First-principles data

| Compound | Functional | Remark | Result |
|---|---|---|---|
| P6₃/mcm Ti₅Si₃(10-10)/Pnma Ca₂SiO₄(010) interface | r²SCAN+rVV10 | this method failed a lab check: work of separation | ideal work of separation 1.44 J m-2 |
| Ta₂Se/Si(001) contact | r2SCAN meta-GGA | - | interface energy 1.09 J m-2 |